Simulation summary

* Y2SiS (#141), substitutional chlorine impurity at the sulfur site, 10% Cl-doped: HSE06 electronic density of states near the Fermi level (within about 0.4 eV) 0.129 states/eV per atom